clean W(110), ordered monolayer of the phosphonic acid C12H11O3P (R-PO(OH)2 → RPO3H* + ½ H2, R = biphenyl-4-yl), surface density 4.72 molecules per nm², 2 in each cell | rev-vdW-DF2 | average number of bonds to the surface 3 per molecule | mean molecule–substrate oxygen–tungsten bond distance 2.24 Å